First-principles data

Compound, Space group, System, Functional, Remark, Relaxation volume [Å^3], Strain derivative of the formation energy under tensile biaxial strain in the (111) plane [meV/%], Formation energy change per unit tensile strain under [100] uniaxial stress [meV/%]
cubic elemental silver, Fm-3m, substitutional cobalt atom (CoAg), RPBE, the same calculation in PBEsol missed its lab check, -5.9, 32, 4